LaMn2SbBi (space group P3m1) | LDA | magnetic moment: 0.0 μB/atom